First-principles data

| compound | symmetry | theory | remark | formation energy [eV per atom] |
|---|---|---|---|---|
| tetragonal Au5SiP | P4/mmm, tetragonal | PBEsol | - | 0.15 |
| tetragonal Mg2SiSe4 | I-42m, tetragonal | MS-PBEl | - | -0.93 |
| rhombohedral Y2Se3 | R-3c, rhombohedral | PET-MAD-S 1.6 (machine-learned potential) | - | -2.19 |
| tetragonal LiInO2 | I-42d, tetragonal | PBEsol | - | -1.70 |
| tetragonal CaAl4 | I4/mmm, tetragonal | PBEsol+D3 | - | -0.20 |
| monoclinic Tl3TeBr | C2/m, monoclinic | rVV10 | - | -0.52 |
| tetragonal MgCuO2 | P4/mmm, tetragonal | r²SCAN+D3(BJ) | - | -1.57 |
| hexagonal Ti3C2As | P6_3/mmc, hexagonal | PET-OMat-S (machine-learned potential) | - | -0.94 |
| tetragonal Y3Pd2Ga | P4/mmm, tetragonal | PET-OMat-S (machine-learned potential) | - | -0.80 |
| tetragonal CaLa2Mg | P4/mmm, tetragonal | mBEEF | - | -0.02 |
| rhombohedral Hf3TaN3 | R3m, rhombohedral | PBEsol | - | -1.40 |
| trigonal Al3PBiSb | P3m1, trigonal | PET-OMAD-S (machine-learned potential) | - | -0.11 |
| orthorhombic Pb3SiO8 | Immm, orthorhombic | SCAN+rVV10 | doubtful: it includes the strain energy of another functional's geometry | -1.35 |
| rhombohedral ZnSc2O | R3m, rhombohedral | PBEsol | - | -1.59 |
| PbZn3Te2Se2 | Cmm2 | PBEsol+D3 | - | -0.37 |
| rhombohedral RhAlF6 | R-3, rhombohedral | r2SCAN | - | -2.80 |
| rhombohedral Mg2CdHg4Te7 | R3m, rhombohedral | rev-vdW-DF2 | doubtful: it includes the strain energy of another functional's geometry | -0.33 |
| tetragonal YIr2Ga2 | I4/mmm, tetragonal | OFR2 | - | -0.75 |
| Mg2Sb2O7 | C2/m | MACE-MPA-0 (machine-learned potential) | - | -1.98 |
| orthorhombic Hf3VN4 | Pmmm, orthorhombic | MACE-MPA-0 (machine-learned potential) | - | -1.62 |
| triclinic Zr5Sn3O16 | P1, triclinic | r2SCAN | - | -2.97 |
| monoclinic PbCd4Te2Se3 | Cm, monoclinic | PET-MAD-S 1.6 (machine-learned potential) | - | -0.62 |
| tetragonal CaPd2GeSi | I4mm, tetragonal | PBEsol | - | -0.80 |
| YAlSn | P-6m2 | r2SCAN | - | -0.51 |
| Ti3Hf | Amm2 | r2SCAN | - | 0.04 |
| triclinic ZnInGaSe2STe | P1, triclinic | HSE06 | - | -0.70 |
| cubic KRb2P | Fm-3m, cubic | r2SCAN | - | -0.23 |
| CaLa2Al2 | Cmmm | r²SCAN+SOC | doubtful: it includes the strain energy of another functional's geometry | -0.30 |
| monoclinic PbCdSn2Te4 | C2/m, monoclinic | LDA | - | -0.27 |
| rhombohedral ScLiO2 | R-3m, rhombohedral | PBEsol | - | -2.92 |
| monoclinic CoSr2I6 | C2/m, monoclinic | r²SCAN+rVV10 | - | -1.60 |
| tetragonal HfRu2P2 | I4/mmm, tetragonal | HSE06 | doubtful: it includes the strain energy of another functional's geometry | -1.00 |